| Crystal | Space group | Functional | Result |
|---|---|---|---|
| ordered Mg0.5Zn0.5Te | I-42d | r2SCAN+rVV10 | calculated band gap 2.44 eV |
| Ca3Au4 | R-3 | DFT-r2SCAN | energy of formation -0.82 eV per atom |